First-principles data

a mean-field microkinetic model on RPBE//rev-vdW-DF2 (worse than guessing on published processes) run on thermal ALD of Ir on Ir(111) from Ir(C2H4)2(acac), then N2H4, doses: 10 Pa for 2 s then 100 Pa for 10 s, with 5 s purges, acac: acetylacetonate (remark: this model missed its lab check; the model has no sink for the precursor's carbon, so any that stays limits growth; no growth of Ir; that may be false, as this functional puts deposition too far uphill) finished: net GPC (Ir, 100 °C) = 0.00 atoms/nm², net GPC (Ir, 200 °C) = 0.00 atoms/nm², net GPC (Ir, 300 °C) = 0.00 atoms/nm², net GPC (Ir, 400 °C) = 0.00 atoms/nm²